With HSE06 on r2SCAN geometries, we obtain for an H atom (of a hydroxyl; nearest O at 1.016 and 1.51 Å; its O has Zn at 2.07 Å (which has 4 O), In at 2.22 Å (6 O), In at 2.35 Å (6 O)) at interstitial H (charge -1; as a hydroxyl; nearest metals Zn at 2.2 Å, Zn at 2.4 Å, In at 2.5 Å, Zn at 2.7 Å and In at 2.7 Å) in a-InGaZnO (In:Ga:Zn = 5:1:6) (remark: such values missed their lab check, which had only other elements; a learned potential made the glass; it may ionize in a larger cell; metals trap two of the electrons, and in HSE06 such forms are almost never as stable as charge +1) a quadrupole coupling C_Q of ²H of 0.155 MHz and a field-gradient asymmetry η of 0.07. Calculations on Ga on Ge's site next to Si on Ge's site in rutile GeO2 (P42/mnm) (charge -1, atom: Si with 6 O at 1.75 to 1.86 Å, part of the defect) with r²SCAN yield a Bader charge of Si (ground state) of 3.25 e. Calculations on an ordered monolayer of the carboxylic acid C11H5F17O2 (R-COOH → RCOO* + ½ H2, R = 1H,1H,2H,2H-perfluorodecyl) on adsorbate-free Ti(0001) surface (3.37 molecules per nm², 1 per cell) with rev-vdW-DF2 (remark: not checked against measurements; r2SCAN+rVV10's magnetism here may be an artefact; a carboxylate has bent over, and binds through its carbon too; without spin, though the layer may be magnetic) yield a reaction energy per molecule (from the uncoated surface and the gas, negative if favourable) of -5.61 eV and a reaction energy per area (from the uncoated surface and the gas, negative if favourable) of -18.9 eV/nm². With RPBE//rev-vdW-DF2, we obtain for bond scission C2H2* → CHC* + H* on Ru/Si-terminated CsCl-structure RuSi(110) bearing 9.3 coadsorbed SiCl per nm² (0.97 nm² cell) (remark: not checked against measurements; the surface itself rearranges; the layer rearranges into a lower form than its reference; an adsorbed state may be short-lived; the layer has a lower arrangement that the search missed; the products may have a lower form, or attract) a reaction energy (each species adsorbed separately) of 2.25 eV. Calculations on gaseous P(iPr)3 (name: triisopropylphosphine) with binary-encounter-Bethe (BEB) theory on G0W0 levels//ωB97X-D3(BJ) (remark: not checked against measurements) yield an electron energy at the peak of the ionization cross section of 70 eV. With HSE06 at r2SCAN's lattice, we obtain for C on O's site next to Si on Al's site in alpha-Al2O3 (R-3c) (charge +2, C1 symmetry, local vibrational mode: the only one, shared by the defect's C and Si) (remark: its lab check passed, but had no case like this) a harmonic wavenumber (80-site cell, one k-point) of 958 cm-1. With G0W0@ωB97X-D3(BJ)//ωB97X-D3(BJ), we obtain for gaseous Al(iBu) (name: isobutylaluminium) a binding energy of occupied level 1 (counted from the highest, with levels of like energy grouped) of 7.5 eV. With optB88-vdW//rev-vdW-DF2, we obtain for the reaction AlH(CH3)2* → AlH(CH3)* + CH3* on Al/Sc-terminated Al3Sc(111) precovered with 2.5 acac per nm² (2.03 nm² cell, acac: acetylacetonate) (remark: the same calculation in rev-vdW-DF2 missed its lab check on clean surfaces' barriers; the clean surface's cell may differ in width) an energy of the transition state less that on the clean surface, both relative to the gas of 0.11 eV.